DFT results

La3Cu3Sb4(321) surface (space group No. 220) / r2SCAN (remark: may be polar) / surface energy: 1.06 J/m2
LaNbO3 (space group Pnma), no spin / r2SCAN / volumetric mass density: 7.02 g cm⁻³ / cohesive energy per atom: 6.81 eV atom⁻¹ / electronic density of states at the Fermi level N(EF): 0.509 per eV per atom